Q: What does PBE0 give for the N–Sc complex (NO–ScHf) in monoclinic HfO₂ (P2₁/c) (remark: N_O–Sc_Hf(+4) has rearranged away from the named sites; N_O–Sc_Hf(+3) has rearranged away from the named sites)?
A: The transition level (3+/4+) above Ev is 1.32 eV.

Q: What does r²SCAN+rVV10 with HSE06 band edges give for Se vacancy in Ge2Sb2Se5 (P-3m1) (site 2d at 1/3 2/3 0.41) (remark: further charges may be stable)?
A: The transition level (0/2+) above Ev is 0.24 eV and the transition level (0/2+) below Ec is 0.23 eV.